First-principles data

Crystal & System & Functional & Reaction enthalpy ΔH at T = 298 K [eV] \\
\hline
reaction Ni(Me-amd)2(g) → Ni(s) + 1/2 C2H4(g) + 4 HCN(g) + 3 CH4(g) & Me-amd: N,N'-dimethylacetamidinate & CCSD(T) with measured sublimation enthalpies & 2.11 \\